Simulation summary

LDA run on Sc3AlN4 (scandium aluminum nitride) in Amm2 finished: highest Γ-point phonon frequency of the simulation cell = 728.3 cm⁻¹
MGGAC run on NbAu3Se3Te in R3m finished: calculated energy band gap = 1.42 eV
TM run on Li2RuBr6 (lithium ruthenium bromide) in R-3 (remark: doubtful: it includes the strain energy of another functional's geometry) finished: formation energy from the elements = -1.04 eV per atom
PET-OMAD-S (machine-learned potential) run on Zn3Hg2S2Te3 in R3m, +4.5% shear strain between [1-100] and [11-20] finished: energy relative to the unstrained structure = 3.392 meV/atom, shear stress σs = 0.893 GPa
LDA run on Ti3TaSi2Ge2 in Pm finished: density of electronic states g(E) within roughly 0.2 eV on either side of the Fermi level = 0.556 states/eV per atom
PBEsol run on Ag2CaSiSe4 in I-42m finished: min. optical phonon freq. at Γ (imag. as negative) = -41.75 cm⁻¹
MEAM (force field) run on D03 AlFe3, -1% biaxial strain in the (001) plane finished: min. optical phonon freq. at Γ (imag. as negative) = 227.6 cm⁻¹
HSE12s run on BaLaN in P4/nmm (remark: doubtful: differences from other cells or methods may come from unequal k-meshes, smearings or other settings) finished: min. optical phonon freq. at Γ (imag. as negative) = 23.75 cm⁻¹
r2SCAN run on lithium niobite (NbLiO2), -1% uniaxial strain along [11-20] (remark: without LO-TO splitting) finished: maximum zone-center phonon frequency (no LO-TO splitting) = 720 cm⁻¹
r2SCAN run on Na5CuSb2 in R-3m finished: D_calc = 3.307 g cm⁻³, mean nearest-neighbor separation = 2.920 Å, lattice parameter a = 5.282 Å, unit-cell edge length c = 26.31 Å, average first-shell bond length around the Na site = 3.427 Å
PBEsol run on Ba-Ni-Zn compound Ba2NiZn in R3m finished: elastic modulus C13 = 7.05 GPa, elastic modulus C33 = 22.80 GPa, elastic modulus C44 = 3.97 GPa, Poisson's ratio from the Hill-averaged bulk and shear moduli = 0.327, vL (polycrystal) = 2.360 km/s, vt (polycrystal) = 1.196 km/s
r2SCAN run on ThLiNS in R-3m, on the lattice of LiThNSe finished: mean nearest-neighbor separation = 2.438 Å, mean S-site bond distance (CN = 4) = 2.545 Å
PBEsol run on Ag2SrBaS2Se in Cm, at 1 GPa finished: V/N = 25.3 A^3/atom
r2SCAN run on Y2VBiO8 (yttrium vanadium bismuth oxide) in I-4m2 finished: V/N = 14.5 A^3/atom
PBEsol on HSE06 bands with spin–orbit coupling run on InGaN2 (indium gallium nitride) in R3m finished: in-plane (ab) hole mobility at 300 K = 120.6 cm²/Vs, c-axis μp at 300 K = 35.97 cm²/Vs, mean in-plane hole mobility at 300 K (plane of strain) = 120.6 cm²/Vs, μh (300 K, perpendicular to the strained plane) = 35.97 cm²/Vs
r²SCAN+D4 run on Ga3InAs2N2 in Pm finished: formation energy from the elements = -0.23 eV per atom